DFT results

formula & space group & case & functional & remark & result & expt. \\
\hline
LaAg2Zn & R-3m & - & r²SCAN+D3(BJ) & - & electronic density of states near the Fermi level (within about 0.4 eV) 0.632 states/eV per atom & - \\
Y$_2$PdGe (100) surface & P2$_1$/m, No. 11 & slab thickness = 10.8 Å & r²SCAN & - & γ$_{surf}$ 0.95 J m⁻² & - \\
In$_5$PAs$_2$Sb$_2$ & Imm2, No. 44 & - & HSE & - & calculated bandgap energy 0.28 eV & - \\
stannite Cu$_2$CdGeTe$_4$ & - & Ca-on-Cu substitution ($\mathrm{Ca_{Cu}}$), 1 of 8 replaced & HSE & doubtful: it includes the strain energy of another functional's geometry & ΔE$_{sub}$ -1.18 eV & - \\
CaAg2 & Imma & Hf substituting for Ca, 1 in 8 & HSE & doubtful & ΔE$_{sub}$ 2.19 eV & - \\
Cd$_2$SSe (100) surface & Pmmn, No. 59 & slab thickness = 7.8 Å & HSE & - & calculated min. direct gap 1.005 eV & - \\
La$_3$Pt$_3$P$_2$ & Cmcm, No. 63 & - & r²SCAN & - & electronic density of states near the Fermi level (within about 0.4 eV) 0.431 states/eV per atom & - \\
elemental selenium & P3$_1$21, No. 152 & Be on a lattice site ($\mathrm{Be_{Se}}$), Be doping level: 5.56% & HSE06+D3(BJ) & - & calculated largest energy gap near the Fermi level 0.949 eV; calculated E$_{LUMO}$ − E$_{HOMO}$ 0.949 eV & undoped Se (hexagonal, P3121): band gap = 1.74 eV (300 K) \\
Ba2AuTe2F2 & P-4m2 & Va_F[0] center (site 1 of 2), vs. pure elements, 28 atoms/cell & HSE & doubtful: it includes the strain energy of another functional's geometry & defect formation enthalpy ΔH$_f$ 4.25 eV & - \\
Sr$_4$Rh$_2$Au$_2$CN & I4/mmm, No. 139 & - & r²SCAN & - & speed of sound (shear waves, polycrystal) 2.200 km s⁻¹; elastic Debye temperature θ$_D$ 259.2 K & - \\
nickel monoaluminide (11$\bar{2}$0) surface & P3m1, No. 156 & slab thickness = 5.4 Å & GGA-PBEsol & - & γ$_{surf}$ 1.78 J m⁻² & - \\
CaY3Ag4 & P4/mmm & neutral Y vacancy (site 3 of 3), 32-atom cell, from the pure elements & r²SCAN+SOC & doubtful: it includes the strain energy of another functional's geometry & defect formation enthalpy ΔH$_f$ 2.32 eV & - \\
Nb$_2$RuIr$_9$ & P4/mmm, No. 123 & neutral Ru-on-Nb antisite ($\mathrm{Ru_{Nb}}$), 48-atom supercell, referenced to the pure elements & MACE-MPA-0 (machine-learned potential) & - & defect formation enthalpy ΔH$_f$ 2.44 eV & - \\
Sr3YIr8 & Cm & - & r²SCAN & - & electronic density of states near the Fermi level (within about 0.4 eV) 0.799 states/eV per atom & - \\
ZrGa$_2$Al$_3$ & C2/c, No. 15 & - & HSE & - & calculated bandgap energy 0.00 eV & - \\
CdHgSSe (100) surface & Pmn2$_1$, No. 31 & slab thickness = 6.3 Å & GGA-PBEsol & - & EA 4.31 eV & - \\
In$_2$HfSe$_3$ & P2$_1$/m, No. 11 & two-dimensional (2D) nanosheet, thickness 1 layer & LDA & - & effective mass of electrons 0.48 mₑ & - \\
MgZn$_4$O$_5$ & Immm, No. 71 & Ga-on-Zn substitution ($\mathrm{Ga_{Zn}}$) (site 1 of 2), 1 of 20 replaced & SevenNet-0 (machine-learned potential) & - & ΔE$_{sub}$ 0.16 eV & - \\
IrAl$_3$ & P6$_3$/mmc, No. 194 & - & r²SCAN & - & electronic density of states near the Fermi level (within about 0.4 eV) 0.194 states/eV per atom & - \\
Ti$_4$Al$_3$ & Cmmm, No. 65 & neutral vacant Al site ($\mathrm{Va_{Al}}$), 28-site supercell, μ_Al at the Al-rich limit & LDA & doubtful: it includes the strain energy of another functional's geometry & defect formation enthalpy ΔH$_f$ 2.69 eV & - \\
CsCaN$_3$O$_6$ & R3, No. 146 & neutral vacant Ca site ($\mathrm{Va_{Ca}}$), 44-atom supercell & r²SCAN & - & average outward displacement of the defect's nearest neighbors 0.025 Å; maximum displacement of a host atom from its unrelaxed position 0.201 Å & - \\
MgGa$_6$Al & P4/mmm, No. 123 & Sn-on-Ga substitution ($\mathrm{Sn_{Ga}}$) (next to 8 Ga and 4 Mg), Sn doping level: 8.33% & LDA & - & electronic density of states near the Fermi level (within about 0.4 eV) 0.366 states/eV per atom & - \\
CoNi$_3$Al$_3$ (100) surface & Imm2, No. 44 & slab thickness = 6.6 Å & r²SCAN & - & magnetization M 0.32 μB per atom & - \\
Ga$_6$AlN$_7$ & R3m, No. 160 & - & GGA-PBEsol & - & bulk modulus B$_0$ 190 GPa & - \\
SrPt$_2$ZnGe & - & (100)-oriented film, film thickness ~9 Å, plane indexed on the ordered lattice, Ir replacing the outermost Pt atoms & GGA-PBEsol & - & mean distance to the closest neighbouring atom 2.599 Å; separation of the outermost nuclei along the surface normal 6.793 Å; distance from a substituent to the closest unsubstituted atom of the slab 2.381 Å & - \\
beta-diuranium trinitride (0001) surface & - & slab thickness = 11.3 Å & rVV10 & - & magnetization M 0.60 μB per atom & - \\
Sc4Li2AlGa3 & Amm2 & - & r²SCAN & - & calculated bandgap energy 0.00 eV & - \\
Zr$_4$InGe & P4/mcc, No. 124 & - & LDA & doubtful: it includes the strain energy of another functional's geometry & formation energy per atom -0.50 eV atom⁻¹ & - \\
Ti8C4N3O & R-3m & neutral O interstitial, 32-atom cell & r²SCAN & - & maximum displacement of a host atom from its unrelaxed position 0.187 Å & - \\
NaCl-type cadmium monosulfide & - & W-on-Cd substitution ($\mathrm{W_{Cd}}$), 1 of 16 replaced & TASK & doubtful: the moment doesn't fit the electron count, so bands are partly filled on this k-mesh & calculated largest energy gap near the Fermi level 0.534 eV; calculated E$_{LUMO}$ − E$_{HOMO}$ 0.000 eV & undoped CdS (P63mc): band gap = 2.5 eV (298 K) \\
RbHg2InTe4 & I222 & - & GGA-PBEsol & - & speed of sound (shear waves, polycrystal) 1.109 km s⁻¹; elastic Debye temperature θ$_D$ 110.3 K & - \\
Ti$_6$In$_2$O (111) surface & Fm$\bar{3}$m, No. 225 & slab thickness = 14.3 Å & GGA-PBEsol & - & electron work function 4.46 eV & - \\